{"compound": "KGeP", "space_group": "R3m", "system": "(11-20) surface, slab: large", "method": "the study of adsorption in HSE06+D4 (starting from r²SCAN's structures)", "energy of adsorption of hydrogen from D4-corrected HSE06 [eV]": -0.43}
{"compound": "Cu5S3", "space_group": "P63/mmc", "system": "(0001) surface", "method": "the study of adsorption in HSE06+D4 (starting from r²SCAN's structures)", "energy of adsorption of hydrogen from D4-corrected HSE06 [eV]": 0.08}
{"compound": "zircon-type LuVO4", "space_group": "I41/amd", "system": "(100) surface", "method": "the study of adsorption in HSE06+D4 (starting from r²SCAN's structures)", "energy of adsorption of hydrogen from D4-corrected HSE06 [eV]": -0.30}
{"compound": "Pd4Pb", "space_group": "R-3m", "system": "(0001) surface", "method": "the study of adsorption in HSE06+D4 (starting from r²SCAN's structures)", "remark": "on one of two sides that nearly tie", "energy of adsorption of hydrogen from D4-corrected HSE06 [eV]": -1.01, "ΔE_H* − ΔE_S* at the HSE06-D4 level [eV]": 0.22}
{"compound": "ScRhTe", "space_group": "F-43m", "system": "(110) surface", "method": "the study of adsorption in HSE06+D4 (starting from r²SCAN+rVV10's structures)", "remark": "at this coverage", "energy of adsorption of hydrogen from D4-corrected HSE06 [eV]": -0.44}
{"compound": "Ba21OSe6S8F12", "space_group": "P-31m, trigonal", "system": "(2-1-14) facet", "method": "the study of adsorption in HSE06+D4 (starting from r²SCAN's structures)", "remark": "at this coverage", "energy of adsorption of hydrogen from D4-corrected HSE06 [eV]": 0.02}
{"compound": "beta-carborundum", "system": "(110) facet, slab: large", "method": "the study of adsorption in HSE06+D4 (starting from r²SCAN's structures)", "remark": "at this coverage", "energy of adsorption of hydrogen from D4-corrected HSE06 [eV]": -1.10}
{"compound": "ilmenite-type MgSnO3", "space_group": "R-3", "system": "(01-12) surface", "method": "the study of adsorption in HSE06+D4 (starting from r²SCAN's structures)", "energy of adsorption of hydrogen from D4-corrected HSE06 [eV]": -0.78}
{"compound": "monoclinic Cu2SiS3", "space_group": "Cc, monoclinic", "system": "(010) facet, slab: large", "method": "the study of adsorption in HSE06+D4 (starting from r²SCAN's structures)", "remark": "at this coverage", "energy of adsorption of hydrogen from D4-corrected HSE06 [eV]": 0.23}
{"compound": "Ni9GeIr4Te25", "space_group": "P3, trigonal", "system": "(0001) facet", "method": "the study of adsorption in HSE06+D4 (starting from r²SCAN's structures)", "energy of adsorption of hydrogen from D4-corrected HSE06 [eV]": -0.28, "energy of adsorption of sulfur from D4-corrected HSE06 [eV]": -0.59, "ΔE_H* − ΔE_S* at the HSE06-D4 level [eV]": 0.31}
{"compound": "PdCu47Ge6", "space_group": "P1, triclinic", "system": "(001) facet", "method": "the study of adsorption in HSE06+D4 (starting from r²SCAN's structures)", "remark": "on one of two sides that nearly tie", "energy of adsorption of hydrogen from D4-corrected HSE06 [eV]": 0.25, "HSE06-D4 adsorption energy of H relative to that of CO [eV]": 1.00}
{"compound": "Zr4N", "space_group": "Cmce, orthorhombic", "system": "(010) facet", "method": "the study of adsorption in HSE06+D4 (starting from r²SCAN's structures)", "energy of adsorption of hydrogen from D4-corrected HSE06 [eV]": -1.22, "energy of adsorption of nitrogen from D4-corrected HSE06 [eV]": -2.48, "ΔE_H* − ΔE_N* at the HSE06-D4 level [eV]": 1.26}
{"compound": "Ba2TiS4", "space_group": "Pnma", "system": "(001) surface, slab: large", "method": "the study of adsorption in HSE06+D4 (starting from r²SCAN's structures)", "energy of adsorption of hydrogen from D4-corrected HSE06 [eV]": 0.75}
{"compound": "PdTi2O6", "space_group": "P42/mnm, tetragonal", "system": "(110) facet", "method": "the study of adsorption in HSE06+D4 (starting from r²SCAN's structures)", "energy of adsorption of hydrogen from D4-corrected HSE06 [eV]": -3.28}
{"compound": "LiCa3RuO6", "space_group": "R-3c, rhombohedral", "system": "(11-20) facet", "method": "the study of adsorption in HSE06+D4 (starting from r²SCAN's structures)", "energy of adsorption of hydrogen from D4-corrected HSE06 [eV]": -1.24}
{"compound": "alpha-divanadium pentoxide", "system": "(001) facet", "method": "the study of adsorption in HSE06+D4 (starting from r²SCAN+rVV10's structures)", "energy of adsorption of hydrogen from D4-corrected HSE06 [eV]": -0.80}